L11 NiCu
functional: PBE
average volume per atom: 11.3 A^3/atom